DFT results

[DFT (LDA)] SiCO₄ (C222₁): effective mass of electrons = 0.61 m_0
[rVV10] Bi₂Cl₂I₃Br (P1): effective mass of electrons = 0.53 m_0
[DFT-r2SCAN] Cd₅SSe₄ (R3m): effective mass of electrons = 0.10 m_0
[DFT-PBEsol] BaY₂S₂Se₂ (Cccm): effective mass of electrons = 0.62 m_0
[DFT (LDA)] PbZnSeTe (Cc) (remark: doubtful): effective mass of electrons = 0.28 m_0
[r²SCAN+D3(BJ)-ATM+SOC] YInS₃ (Cmc2₁): effective mass of electrons = 0.44 m_0
[MGGAC] SrInSnH (P3m1): effective mass of electrons = 0.27 m_0
[DFT-r2SCAN] GaNbF₆ (Fm3̄m) (remark: doubtful): effective mass of electrons = 6.84 m_0
[DFT-r2SCAN] Ca2SeF2 (I4/mmm) (remark: doubtful): effective mass of electrons = 0.59 m_0
[rev-vdW-DF2] YScAlN3 (P3m1): effective mass of electrons = 0.29 m_0
[v2-sregTM] Zn₂SeTe (P3m1): effective mass of electrons = 0.13 m_0
[DFT-r2SCAN] Sr₂AgSb (R3̄m) (remark: doubtful: the gap is so narrow that the bands may be inverted): effective mass of electrons = 0.16 m_0